Calculated properties

crystal; space group; functional; EFG Vzz (Ca) [×10²¹ V/m²]; (Vxx − Vyy)/Vzz at the Ca site; size of the Ca NMR quadrupolar coupling CQ [MHz]; highest ν_NQR(Ca) [MHz]
intermetallic Ca2NiZn3Ga4; P-4m2, No. 115; DFT-r2SCAN; 0.68; 0.75; 0.674; 0.136